Simulation summary

| Compound | Symmetry | System | Functional | Remark | Result |
|---|---|---|---|---|---|
| amorphous oxide of In and Ga in the atomic ratio 3:1 | - | In atom (bonded to 5 O at 2.00 to 2.25 Å), defect-free, melt-quenched sample 5 | HSE06 on r2SCAN geometries | such values missed their lab check, which had only other elements; a learned potential made the glass | nuclear quadrupole interaction constant C_Q(¹¹⁵In) 339 MHz |
| amorphous oxide of In and Ga in the atomic ratio 1:1 | - | O atom (bonded to 3 In and 1 Ga; 3.53 Å from the defect) at interstitial H (charge +1; as a hydroxyl; nearest metals In at 2.4 Å, Ga at 2.4 Å, Ga at 2.5 Å, In at 2.6 Å and In at 3.8 Å) | r2SCAN | such values missed their lab check; a learned potential made the glass | ¹⁷O quadrupolar coupling constant C_Q 2.83 MHz; asymmetry parameter of the nuclear quadrupole interaction 0.66 |
| (0001)-oriented α-Al$_{2}$O$_{3}$ with its surface hydroxylated to 15.3 bridging OH per nm² | - | intact adsorbed Al(NMe2)3, coverage 0.73 × 10¹⁴ cm⁻² | r2SCAN on r2SCAN+rVV10 geometries | - | vacuum level (VL) shift due to the adsorbate, referenced to the adsorbate-free surface 0.66 eV |
| RuAl | Pm-3m | Sb on Al's site | r2SCAN | - | Bader charge on Sb 0.44 e; magnetic moment on the Sb atom 0 μ_B; shortest Sb-Ru interatomic distance 2.61 Å; shortest Sb-Al interatomic distance 3.04 Å |